First-principles data

crystal  symmetry  system  theory  remark  formation energy [eV]
tetragonal CoCrV$_{2}$  P4/mmm, tetragonal  neutral cobalt-on-chromium antisite defect (Co$_\text{Cr}$), 32-atom cell, from the pure elements  r²SCAN+rVV10  doubtful  -0.3
orthorhombic Ga$_{4}$PAsSb$_{2}$  Amm2, orthorhombic  neutral interstitial gallium (Ga$_\text{i}$), 32-atom cell, from the pure elements  PBEsol+D3  doubtful: it includes the strain energy of another functional's geometry  1.6